Computed values

Formula & Symmetry & Case & Method & Average screening-induced shift of the aluminum 2p3/2 level [eV] \\
\hline
La2Al2B9 (lanthanum aluminum boride) & I4/mmm, No. 139 & element: Al & r2SCAN meta-GGA & 0.05 \\